Calculated properties

hexagonal Zn₂Ag₃Sc (space group P6₃/mmc, No. 194) | r2SCAN | energy of formation -0.16 eV per atom
monoclinic W₂InLiO₈ (space group C2/c, No. 15), copper-for-lithium substitution (Cu_Li), 1 in 4 | PBEsol | substitution energy 3.44 eV
rhombohedral CrIn₂ScS₆ (space group R3, No. 146), neutral lithium at an interstitial site (Liᵢ), 40-atom cell | MS-PBEl | calculated widest gap near the Fermi level 1.751 eV | calculated gap between filled and empty levels 0.000 eV
rhombohedral Ga₂CuAu₄Sr (space group R-3m, No. 166), lithium-for-copper substitution (Li_Cu), 1 in 4 | r2SCAN | substitution energy -1.24 eV
YFBr₂, neutral vacant yttrium site (Va_Y) in a sheet, 36-atom cell | HSE12s (remark: doubtful: the run may have ended in a false, metastable or unconverged electronic or spin state) | ionization potential 7.86 eV
WZnO₄, (001)-oriented slab, about 8 Å thick ({101} on the underlying tetragonal axes), with S for the outermost O | HSE12 | calculated smallest direct gap 2.427 eV
orthorhombic IrTiSc (space group Pnma, No. 62) | PBEsol | energy of formation -0.76 eV per atom
Cd3HgTe4 (space group I-42m), Al substituting for Cd (site 2 of 2), 1 in 15 | PET-OMat-S+D3(BJ) (machine-learned potential) | substitution energy 0.05 eV
rhombohedral Zn₂Cd₃S₂Te₃ (space group R3m, No. 160) | Stillinger-Weber (force field) | shear modulus (Hill average) 23.99 GPa | Young's modulus (Hill average) 63.16 GPa | elastic constant C11 89.22 GPa | elastic constant C12 40.58 GPa | elastic constant C13 39.53 GPa | elastic constant C33 99.16 GPa
monoclinic Zn₄Ag₈Ca (space group C2/m, No. 12), neutral calcium interstitial (Caᵢ), 26-atom cell, from the pure elements | PBEsol (remark: doubtful: the cell, or its vacuum, may be too small for this result) | defect formation energy 2.06 eV
monoclinic PdYCa₂Sr (space group P2/m, No. 10) | HSE06 | density of states within about 0.4 eV of the Fermi level 0.731 states/eV per atom
monoclinic Ga₂PdY₂(010) surface (space group C2/m, No. 12), 6.4 Å film | PBEsol | density of states within about 0.2 eV of the Fermi level 0.945 states/eV per atom
tetragonal ZrSc₃(110) surface (space group P4/mmm, No. 123), 11.3 Å film | r2SCAN+SOC | work function 2.96 eV
orthorhombic CuYO₃ (space group Pbcm, No. 57), sulfur-for-oxygen substitution (S_O) (next to 2 Cu), 1 in 24 | r2SCAN+D3(BJ)-ATM | substitution energy 2.27 eV
monoclinic HgCsBrI₂(110) surface (space group P2₁/m, No. 11), 10.2 Å film | HSE06 | mean distance to the nearest neighbour 2.880 Å | distance between the film's outermost nuclei 8.735 Å | shortest distance between two atoms 2.582 Å
Sc3Ru4Si (space group P4/mmm), neutral Ru-on-Si antisite, 32-atom cell | r2SCAN | mean outward shift of the defect site's first shell of neighbours 0.046 Å | largest shift of a host atom 0.046 Å
monoclinic Sn₂Si₄C₃Ge₃ (space group Pm, No. 6), neutral vacant germanium site (Va_Ge) (site 2 of 3), 24-atom cell, from the pure elements | PET-MAD-S 1.6 (machine-learned potential) | defect formation energy 0.34 eV
WMoS3Se (space group C2/m) | r2SCAN+rVV10 | hole mass (harmonic mean over directions) 0.778 m_e
Cu3P (space group P63cm), Si substituting for P, 1 in 6 | PBEsol | substitution energy -0.23 eV
cubic ZnRu₂W (space group Fm-3m, No. 225), neutral vacant tungsten site (Va_W), 32-atom cell, from the pure elements | r2SCAN | defect formation energy 3.92 eV
VSnS4 (space group P21/c), neutral V vacancy, 24-atom cell | HISS | net spin moment of the cell 2.874 μB | largest spin moment on one atom 2.155 μB
orthorhombic Zn₃Cd₂S₂Se₃ (space group Imm2, No. 44) | r2SCAN | energy of formation -0.84 eV per atom
CdHg5S6 (space group P1), neutral Hg vacancy (site 3 of 3), 24-atom cell | r2SCAN+D4 | calculated widest gap near the Fermi level 1.420 eV | calculated gap between filled and empty levels 0.080 eV
orthorhombic CoHfGe(001) surface (space group Pnma, No. 62), 3.6 Å film | HSE06 | density of states within about 0.2 eV of the Fermi level 0.439 states/eV per atom